Calculated properties

Compound, Space group, Theory, Result
CaAl2Si2-type BaCd2As2, P-3m1, r2SCAN+rVV10 and r2SCAN, hole Fröhlich parameter αh 0.482; hole polaron stabilization energy 11 meV; hole-polaron mass m_pol 0.32 m_0; average LO phonon energy 23 meV
cesium lanthanum zinc telluride CsLaZnTe3, Cmcm, r2SCAN+rVV10 and r2SCAN, hole Fröhlich parameter αh 2.06; hole polaron stabilization energy 35 meV; hole-polaron mass m_pol 0.99 m_0; average LO phonon energy 17 meV
NaVO2F2, P21, DFT (r2SCAN), hole Fröhlich parameter αh 6.61; average LO phonon energy 64 meV
barium silver hafnium sulfide BaAg2HfS4, I222, r2SCAN+rVV10 and r2SCAN, hole Fröhlich parameter αh 1.39; hole polaron stabilization energy 31 meV; hole-polaron mass m_pol 0.54 m_0; average LO phonon energy 22 meV
potassium copper zirconium sulfide KCuZrS3, Cmcm, DFT (r2SCAN), hole Fröhlich parameter αh 2.27; hole polaron stabilization energy 70 meV; hole-polaron mass m_pol 1.2 m_0; average LO phonon energy 31 meV
GaSnO(BO3), Pnma, DFT (r2SCAN), hole Fröhlich parameter αh 3.56; hole polaron stabilization energy 226 meV; hole-polaron mass m_pol 4.5 m_0; average LO phonon energy 60 meV
CsC3ON3, P21/c, DFT (r2SCAN), hole Fröhlich parameter αh 17.9; average LO phonon energy 17 meV
Li2PbGeS4, I-42m, DFT (r2SCAN), hole Fröhlich parameter αh 3.57; hole polaron stabilization energy 72 meV; average LO phonon energy 19 meV
M-fergusonite dysprosium tantalate, -, DFT (r2SCAN), hole Fröhlich parameter αh 3.98; hole polaron stabilization energy 284 meV; average LO phonon energy 67 meV
BiNb3(PO4)6, R3, DFT (r2SCAN), hole Fröhlich parameter αh 11.4; average LO phonon energy 85 meV
Ba2ZnSbP, P21/m, r2SCAN+rVV10 and r2SCAN, hole Fröhlich parameter αh 0.877; hole polaron stabilization energy 17 meV; hole-polaron mass m_pol 0.29 m_0; average LO phonon energy 20 meV
gold tin sulfide Au2SnS3, Cmc21, r2SCAN+rVV10 and r2SCAN, hole Fröhlich parameter αh 0.781; hole polaron stabilization energy 18 meV; hole-polaron mass m_pol 0.94 m_0; average LO phonon energy 23 meV
gallium aluminum sulfide GaAlS3, Cmc21, r2SCAN+rVV10 and r2SCAN, hole Fröhlich parameter αh 1.50; hole polaron stabilization energy 77 meV; hole-polaron mass m_pol 1.6 m_0; average LO phonon energy 50 meV
barium strontium silver phosphide BaSrAg2P2, P-3m1, r2SCAN+rVV10 and r2SCAN, hole Fröhlich parameter αh 0.500; hole polaron stabilization energy 13 meV; hole-polaron mass m_pol 0.21 m_0; average LO phonon energy 26 meV
MgGeSb2, I-42d, r2SCAN+rVV10 and r2SCAN, hole Fröhlich parameter αh 0.078; hole polaron stabilization energy 2.2 meV; average LO phonon energy 28 meV
Ca4As2S, I-42d, DFT (r2SCAN), hole Fröhlich parameter αh 1.40; hole polaron stabilization energy 41 meV; hole-polaron mass m_pol 0.73 m_0; average LO phonon energy 29 meV
strontium hydrogen selenite (Sr(HSeO3)2), P-1, r2SCAN+rVV10 and r2SCAN, hole Fröhlich parameter αh 6.19; average LO phonon energy 45 meV
thorium selenite (Th(SeO3)2), P21/c, DFT (r2SCAN), hole Fröhlich parameter αh 5.62; average LO phonon energy 56 meV
magnesium aluminum telluride MgAl2Te4, I-42m, r2SCAN+rVV10 and r2SCAN, hole Fröhlich parameter αh 0.733; hole polaron stabilization energy 26 meV; hole-polaron mass m_pol 0.74 m_0; average LO phonon energy 36 meV
Sn3W(PO4)6, R3, DFT (r2SCAN), hole Fröhlich parameter αh 10.2; average LO phonon energy 77 meV
cesium protactinium fluoride Cs2PaF7, C2/c, DFT (r2SCAN), hole Fröhlich parameter αh 12.9; average LO phonon energy 33 meV
Ce(AsO4)F, Pnma, DFT (r2SCAN), hole Fröhlich parameter αh 4.54; hole polaron stabilization energy 287 meV; hole-polaron mass m_pol 10 m_0; average LO phonon energy 59 meV
ZnSnP2O7, P-1, DFT (r2SCAN), hole Fröhlich parameter αh 4.45; hole polaron stabilization energy 261 meV; hole-polaron mass m_pol 5.4 m_0; average LO phonon energy 55 meV
NdB3O6, C2/c, DFT (r2SCAN), hole Fröhlich parameter αh 4.73; hole polaron stabilization energy 366 meV; average LO phonon energy 73 meV